Computed values

With HSE06 on r2SCAN geometries, we obtain for an O atom (bonded to 2 In and 1 Ga; 2.68 Å from the defect) at interstitial H (charge -1; as a hydroxyl; nearest metals Zn at 2.3 Å, Zn at 2.4 Å, Ga at 2.5 Å, In at 2.7 Å and In at 3.0 Å) in amorphous In-Ga-Zn oxide (In:Ga:Zn = 1:2:1) (remark: such values missed their lab check; a learned potential made the glass; metals trap two of the electrons, and in HSE06 such forms are almost never as stable as charge +1) a ¹⁷O quadrupole coupling constant (C_Q) of 4.64 MHz.
With r2SCAN+rVV10, we obtain for wurtzite GaN co-doped with Ca (16.7% of cation sites) and Ti (16.7% of cation sites) (fully relaxed Ga$_{32}$Ca$_8$Ti$_8$N$_{48}$ supercell, one special quasi-random structure) an effective coordination number of Ga of 3.9, an average bond length l$_{av}$ of Ga of 1.955 Å, an effective coordination number of Ca of 4.0, an average bond length l$_{av}$ of Ca of 2.279 Å, an effective coordination number of Ti of 3.9 and an average bond length l$_{av}$ of Ti of 1.926 Å.
With HSE06 + one-dimensional multiphonon theory, we obtain for H in an interstitial position (H$_{i}$) in aluminium nitride (AlN) (spin magnetic moments of 0 and 1 μB in charge states +1 and 0, respectively, metastable in charge state 0) (remark: one charge is never the lowest (negative U); from an extrapolated curve; near or past the s-wave limit, so it only shows fast capture; such values missed their lab check badly, and real capture can be far faster) a direct MPE electron capture cross section at 300 K (initial charge +1) of 1.3e-14 cm², a direct MPE electron capture cross section at 150 K (initial charge +1) of 5e-15 cm², a direct MPE electron capture cross section at 450 K (initial charge +1) of 2.6e-14 cm², a nonradiative electron capture coefficient at 300 K, direct multiphonon emission, for a center initially in charge state +1 of 2.9e-07 cm³/s and a local Arrhenius activation energy of the electron-capture cross-section σ$_n$ at about 300 K, trap charge +1 before capture of 0.05 eV.
With r²SCAN, we obtain for aluminum interstitial in amorphous Ni$_{60}$Nb$_{40}$ (largest interstitial voids as initial sites, relaxed, arithmetic mean over sites) (remark: this method missed its lab check; a learned potential made the glass; single hops understate the barrier to diffusion) a smallest single-jump activation barrier of 1.60 eV.
With transition-state theory on r2SCAN+rVV10, we obtain for the reaction [C2H2O2]H* + RuO4 → [C2H2O2]ORuO2(OH)* at a full inhibitor layer of acetic acid (bound by AcOH + NH2* → C2H3O2* + NH3; 4.3 per nm²) on amorphous Si$_3$N$_4$ film surface with NH$_2$ and NH site densities of 4.3 and 4.3 nm⁻², respectively (in-plane cell area 1.16 nm², pressure of the gas 10 Pa) (remark: not checked against measurements; from a constrained structure, not a true saddle; its edge-sharing tetrahedra may be unusually reactive; one patch of a glass that a learned potential made; the slab has a lower form; with estimated vibrations) an Arrhenius activation energy E$_a$ with the adsorbed state as initial state, T = 250 °C of 1.00 eV, a log10 of the frequency factor for reaction of the adsorbed molecule in s⁻¹ at 250 °C of 11.4, a log10 k$_{fwd}$ (k$_{fwd}$ in s⁻¹, adsorbed reactant) at 250 °C of 1.7, a log10(k$_{rev}$/s⁻¹) at 250 °C of -2.1 and a log10 of the fraction of impinging molecules that react at 250 °C of -8.4.
With rev-vdW-DF2, we obtain for the reaction Ti(cyclo[CCHCHCHCH])Cl3* → TiCl3* + cyclo[CCHCHCHCH]* on Si-terminated TiSi(210) (axes b < c < a) (remark: this method puts whole depositions too far uphill; a bond is so stretched that an adsorbate may be little more than its pieces) a reaction energy with each species adsorbed separately of -0.08 eV.
With r2SCAN-D4/SMD//B3LYP-D4, we obtain for the aqueous cleavage of the Hf-N bond of Hf(OH)3-NHHf(OH)3 (a cluster model of the oxidised surface of a nitride of Hf) by HF (3 further explicit waters, etchant at 1 mol/L, a path on which the metal first binds the new group) (remark: this method missed its lab check; includes the metal's uptake of water; the metal may hold too few waters; forms with a further bridge, which can be much lower, were left out) a relative Gibbs energy of the pre-reactive complex (25 °C, separated reactants as zero) of -151.7 kJ mol⁻¹, a ΔG‡(TS1) vs. separated reactants (Hf–F formation, 25 °C) of -136.4 kJ mol⁻¹, a G(intermediate) − G(separated reactants) at 25 °C (bond intact, new non-aqua ligand on the metal) of -184.7 kJ mol⁻¹ and a free energy of the product complex with respect to the isolated reactants at 25 °C of -243.8 kJ mol⁻¹.
Calculations on the reaction O-H* + HfCp2Cl2 → O-Hf(C5H5)2Cl* + HCl (HfCp2Cl2 = dichlorobis(cyclopentadienyl)hafnium) at a full inhibitor layer of acetic acid (bound by AcOH + OH* → C2H3O2* + H2O; 3.4 per nm²), less one molecule per cell, on amorphous SiO2 with 4.1 OH per nm² (1.45 nm² cell) with r2SCAN+rVV10 (remark: an unconfirmed saddle; one patch of a glass that a learned potential made; the slab has a lower form) yield a transition-state Bader charge of the reacting O atom of -1.49 e, a transition-state Bader charge of the reacting H atom of 0.49 e, a transition-state Bader charge of the reacting Hf atom of 2.31 e and a transition-state Bader charge of the reacting Cl atom of -0.55 e.